| compound | method | remark | energy of the substitutional Mn above the most stable state of Mn there [eV] | energy of the pair of substitutional Mn and a vacancy on Ru sites above the most stable state of Mn there [eV] |
|---|---|---|---|---|
| Mn migration in bulk Ru | RPBE | the same calculation in r2SCAN missed its lab check | 0.00 | 2.66 |